Within LC-ωPBE-D3(BJ)/SMD//B3LYP-D4, the aqueous cleavage of the Si-O bond of Si(OH)F2-OH by two HF (associative mechanism, 3 additional explicit waters, preformed etchant complex at 1 mol/L) (remark: this method missed its lab check; in ωB97M-V/SMD it lies below a neighboring minimum, so is no barrier from that side) is found to have a ΔG‡(TS2, H transfer) measured from the separated reactants at 25 °C of 8.4 kJ/mol.
Ge-Ge scission by HF₂⁻(aq) (Ge model cluster: Ge(GeH₃)(OH)F-GeH₃) (associative pathway, 3 additional explicit waters, etchant concentration 1 mol/L) was studied in ωB97M-V/C-PCM//B3LYP-D4 (remark: this method missed its lab check; no saddle was found, so a constrained structure stands in for it), where its relative Gibbs energy of TS2 (Ge-Ge cleavage, 25 °C, separated reactants = 0) equals 120.1 kJ/mol.
Si–N bond scission in aqueous Si(CH₃)₃-NHSiH₃, a molecular model of SiCN, by H2O with the aid of NH₃ (associative pathway, 3 additional explicit waters, etchant concentration 1 mol/L) was studied in PBE0-D3(BJ)/SMD//B3LYP-D4 (remark: this method missed its lab check; in ωB97M-V/SMD it lies below a neighboring minimum, so is no barrier from that side), where its ΔG(separated reactants → TS2) for Si–N bond cleavage with transfer of hydrogen at 25 °C equals 101.7 kJ/mol.
the aqueous cleavage of the Si-O bond of Si-OH at a corner of the cube Si8O12, whose other corners bear H (a cluster model of SiO2) by water (3 additional explicit water molecules, pure water, associative mechanism) was studied in ωB97M-V/C-PCM//B3LYP-D4 (remark: this method missed its lab check; in ωB97M-V/SMD it lies below a neighboring minimum, so is no barrier from that side), where its free energy of the second transition state (2 hydrogen transfers) with respect to the isolated reactants at 25 °C equals 99.9 kJ/mol and its G_rel of the 3rd TS (2 H transfers, T = 25 °C, separated reactants as reference) equals 97.8 kJ/mol.